Computed values

Ir(111), with a quarter layer of O in fcc hollows (2×2), Br atom (bonded to 2 Ir of the surface; accepting an H bond from O) of reacted HBr (split into Br (on Ir) and H (on O)), coverage 0.98 per nm² | r2SCAN+rVV10 (remark: other products may be lower) | smallest r(Br–Ir) to a substrate atom: 2.57 angstrom | d_max(Br–Ir_surf): 2.63 angstrom | d(H···A) of the H-bond accepted from O: 2.43 angstrom | height z (z = 0 at the top heavy atom of the adsorbate-free surface): 0.9 angstrom